{"formula": "ionization of [Co(H3SiO4)(H2O)5]²⁺ in water to H⁺ and the conjugate base [Co(H3SiO4)(OH)(H2O)4]⁺", "case": "ligand, in any protonation state: silicate", "xc": "ωB97M-V/SMD//B3LYP-D4 with no outer waters and a literature proton hydration energy", "remark": "this method missed its lab check; the method's mean absolute error on like measurements is 4.1 log units", "pKa (25 °C)": -2.9, "standard-state reaction Gibbs free energy (25 °C) [kJ mol⁻¹]": -16.6}
{"formula": "near-interfacial V_O defect with one F atom added, a-Al2O3 on a-SiO2", "case": "0.5 Å into the amorphous SiO2 from interface 1", "xc": "HISS", "remark": "one site in one model; a lower state of another sort isn't counted; includes a wider rearrangement of the stack; not checked against measurements", "F binding energy with E_F at the valence band edge of a-Al2O3 (free-atom reference, positive = bound) [eV]": 4.02}
{"formula": "amorphous Ga-Zn oxide (Ga:Zn = 1:2)", "case": "O atom (neighbours Zn at 1.91 Å (which has 4 O), Zn at 1.92 Å (4 O), Zn at 1.99 Å (4 O), Zn at 2.05 Å (4 O); 3.51 Å from the defect) at an O vacancy holding one H (charge +1; as H on metal; the missing O was bonded to 1 Ga and 3 Zn; nearest metals Ga at 1.8 Å, Zn at 2.0 Å, Zn at 2.3 Å, Zn at 3.1 Å and Ga at 3.4 Å)", "xc": "HSE06 ΔSCF on r²SCAN geometries", "remark": "not checked against measurements; a learned potential made the glass; includes a lasting rearrangement of the glass; without the cell's charged background, about 0.2 eV higher per unit of positive charge", "E_B(O 1s) − ⟨E_B(O 1s, defect-free film)⟩ [eV]": -0.03}
{"formula": "cubic Mg1 O1", "sg": "Fm-3m", "case": "Ti_Mg–Li_Mg center, in its lowest form at each charge", "xc": "r²SCAN", "remark": "the supercell may bias an open shell's anisotropy; not checked against measurements", "lower bound over defect orientations of the formation energy change per unit tensile biaxial strain in the (001) plane, defect charge 0 [meV/%]": -33, "upper bound over defect orientations of the formation energy change per unit tensile biaxial strain in the (001) plane, defect charge 0 [meV/%]": 7, "rate of change of the formation energy with uniaxial-stress tensile strain along [110], q = 0, lowest value over orientations [meV/%]": -15, "maximum ∂E_form/∂ε over orientations, uniaxial tension along [110] with lateral relaxation, charge state 0 [meV/%]": 3}
{"formula": "hydroxylated β-Ga2O3(010) surface (5.8 terminal OH nm⁻², 5.8 bridging OH nm⁻²)", "case": "reaction O-ZnCl* + H2O → O-Zn(OH)* + HCl (co-reactant's ligand exchange; following O-H* + ZnCl2 → O-ZnCl* + HCl; the grafted Zn is bonded to one O and two OH of the surface), 1.37 nm² cell", "xc": "ωB97M-V//r²SCAN+rVV10", "remark": "r2SCAN+rVV10 missed its lab check on barriers; the barrier may be largely the molecule's release from another site; the reference surface relaxed to a lower form", "activation barrier from the adsorbed state [eV]": 1.61, "E_TS relative to separated reactants [eV]": 0.79, "activation energy of the reverse reaction starting from the adsorbed products [eV]": 0.02, "maximum uphill energy along the full pathway through desorption, from any state to any later one [eV]": 1.75}
{"formula": "dissociation of adsorbed CH3CHC into adsorbed CH2CHC and H on Mo/Si-terminated tetragonal MoSi2(110)", "xc": "optB88-vdW//rev-vdW-DF2", "remark": "the same calculation in rev-vdW-DF2 missed its lab check", "reaction barrier measured from the adsorbed reactant [eV]": 0.82}
{"formula": "(chd)Rh* -> (cyclo[CH2CHCHCHCHCH])Rh* + H* on rhodium(100)", "case": "chd: 1,3-cyclohexadiene", "xc": "harmonic transition-state theory on optB88-vdW//rev-vdW-DF2", "remark": "the same calculation in rev-vdW-DF2 missed its lab check on barriers; a bond is so stretched that an adsorbate may be little more than its pieces", "log10(k_rev/s⁻¹) at 300 °C, per site at unit coverages": 1.1}
{"formula": "aqueous-phase Si-N cleavage by HF + H3PO4 in Si(NH2)(OH)2-NHSiH3 (SiN cluster model)", "case": "3 further explicit waters, etchant at 1 mol/L, its parts already together, associative path", "xc": "r²SCAN-D4/SMD//B3LYP-D4", "remark": "this method missed its lab check; probably overstates the barrier, as another protonated group would leave first; ωB97M-V's Si-N barriers are far below those from measured etch rates", "ΔG‡(25 °C, largest rise from reactants or any earlier minimum) [kJ mol⁻¹]": 54.1, "base-10 logarithm of the per-bond Eyring rate in s⁻¹ at 25 °C and a pre-associated etchant concentration of 1 mol L⁻¹": 3.3}
{"formula": "amorphous 4:1:1 indium-gallium-zinc oxide", "case": "O atom (neighbours Zn at 1.95 Å (which has 5 O), In at 2.17 Å (5 O), In at 2.20 Å (5 O), In at 2.29 Å (7 O); 2.58 Å from the defect) at interstitial H (charge -1; as H on metal; nearest metals Zn at 1.7 Å, In at 1.9 Å, In at 3.1 Å, Zn at 3.2 Å and In at 3.2 Å)", "xc": "r²SCAN", "remark": "not checked against measurements; a learned potential made the glass; usually not the lowest form at this charge; without the cell's charged background, about 0.2 eV higher per unit of positive charge; with the core hole its sign may differ", "initial-state O 1s core-level shift (CLS) from the mean O binding energy in the defect-free film [eV]": -0.51, "defect-induced initial-state shift in the O 1s binding energy of the same atom [eV]": 0.31}
{"formula": "dissociation of adsorbed C2H6 into 2 adsorbed CH3 on the Al-terminated Ni2Al3(10-11) surface", "xc": "rev-vdW-DF2", "length of the breaking C-C bond at the TS [angstrom]": 2.29, "magnitude of the imaginary frequency at the transition state in the rigid-slab approximation [cm-1]": 668, "q_ads(TS), net Bader charge [e]": -0.44, "ZPE correction to E_a,fwd [eV]": -0.16}
{"formula": "silanol-terminated SiO2 (α-cristobalite, (101) face) with 4.9 single ≡Si–OH sites per nm²", "case": "O atom (in C8H24N4O3Ta; bonded to 2 O) of the adsorbed product of the step O-Ta(NMe2)4* + O3 → O-Ta(NMe2)3(NMeCH2-OOOH)* (earlier: Ta(NMe2)5 binds at O-H and loses NMe2 as HNMe2), coverage 0.61 per nm²", "xc": "PBEsol ΔSCF on r²SCAN+rVV10 geometries", "remark": "its lab check passed, but had no case like this; the product may have lower forms; less sure, as electrons probably drifted into a level that the hole pulls down", "O 1s core ionization energy (relative to the vacuum level of the surface with no adsorbate, calibrated using one experimental peak) [eV]": 539.88, "O 1s BE shift from the substrate signal [eV]": 1.93}
{"formula": "monoclinic Ga1 In1 O4 Zn1", "sg": "P2/m", "case": "W_In, Ga and Zn ordered in rows, charge +2, spin 1/2, on the In site with 6 O at a mean 2.19 Å, about Ci symmetry, nucleus: In with 6 O at 2.13 to 2.30 Å, 3.34 Å from the atom with the most spin, mean of 2 alike", "xc": "DD-PBE0 on HSE06 geometries", "remark": "sensitive to the k-mesh", "e²Qq/h of ¹¹⁵In [MHz]": 156, "spin-up minus spin-down electron count in the atom's Voronoi cell [electrons]": 0.001}